First-principles data

formula; symmetry; system; method; electron affinity [eV]; observed
AgCuS; Cmcm; (010) surface plane, 10.3 Å film; PBE+D3(BJ); 4.28; -
rocksalt AgCl; Fm-3m; (001) surface plane, 8.4 Å film; HSE06@PBE; 4.12; AgCl (Fm-3m): electron affinity 3 eV